Calculated properties

We ran r2SCAN+rVV10 on a (001)-oriented surface of orthorhombic RuOCl$_2$ (Immm) and found that its ionization energy is 6.4 eV.

When rhombohedral As$_4$Se$_5$I$_2$ (R$\bar{3}$m) is calculated with r2SCAN+rVV10, the calculated Kane energy of the transition across the least direct gap is 0.09 eV.

We ran an independent-particle absorption spectrum (r2SCAN, shifted to HSE06's gap) on monoclinic Ca$_2$P$_2$Se$_6$ (P2$_1$/c) and found that its birefringence at 589 nm is 0.094, its refractive index at 589 nm is 2.67 and its calculated height of the onset of absorption above the band gap is 0.14 eV.

When rhombohedral lead titanate (PbTiO$_3$) (R3m) is calculated with DFT-HSE06, the magnetic moment is 0.0 μB per atom.